Calculated properties

Formula	Space group	System	Theory	Result
NiZn$_{2}$	Pnma, orthorhombic	-	DFT-r2SCAN	bulk modulus 143 GPa
WSbI	P63mc	-	G0W0 with spin-orbit coupling	calculated band-gap energy 0.81 eV
HBO$_{2}$ (metaboric acid)	P2$_{1}$, monoclinic	-	DFT-r2SCAN	modulus of rigidity 81 GPa; Young's modulus E 182 GPa
Ca$_{3}$GaN (100) surface	Pm$\bar{3}$m, cubic	-	DFT-r2SCAN	surface energy σ 0.69 J/m2
In$_{4}$S$_{3}$	Pnnm, orthorhombic	temperature: 600, bands: hse06, carriers: holes, doping: 19	phonons at Γ and the response to a field (r2SCAN)	ε$_{s}$ (AMSET input) 24.0; effective polar phonon energy 19 meV
Si$_{20}$BC$_{18}$N	Pmm2, orthorhombic	-	DFT-r2SCAN	density 3.21 g/cm³; energy relative to competing phases 38 meV atom⁻¹; cohesive energy per atom 6.34 eV atom⁻¹
Pt$_{2}$Ga$_{3}$ (0001) surface	P6$_{3}$/mmc, hexagonal	-	DFT-PBEsol	work function 4.06 eV
ZnGeN$_{2}$ (zinc germanium nitride)	I$\bar{4}$2d, tetragonal	temperature: 300	DFT-HSE06	HSE06 lattice thermal conductivity κ$_{lat}$ in the c direction at 300 K from the phonon Boltzmann equation 70.62 W/m·K
KBaCeSbO$_{6}$	F$\bar{4}$3m, cubic	-	DFT-r2SCAN	density 5.89 g/cm³; energy relative to competing phases -30 meV atom⁻¹; cohesive energy per atom 5.32 eV atom⁻¹
C15 TaCr$_{2}$ (311) surface	-	treated as non-magnetic	DFT (LDA)	work function 4.58 eV
Ca5Sb2Te2	Cmce	-	AMSET without the carriers' screening of phonons (r2SCAN's bands fitted to HSE06's, with spin-orbit coupling)	μ$_{p}$ at 600 K from AMSET 35 cm²/Vs; AMSET-calculated p-type power factor maximized over carrier concentration at 600 K 3.5 μW/(cm K²); Seebeck coefficient calculated with AMSET at 600 K and a hole concentration of 10¹⁹ cm⁻³ 239 μV K⁻¹; ZT_max (p-type, T = 600 K, κ$_{ph}$ assumed) 0.18; μ$_{h}$ (AMSET, 600 K, second-best axis) 45 cm²/Vs; intrinsic hole–polar-phonon scattering rate at 600 K 160.2 per ps
Zn$_{2}$(BF$_{4}$)As	C2, monoclinic	-	r2SCAN+rVV10	formation energy from the elements -2.08 eV atom⁻¹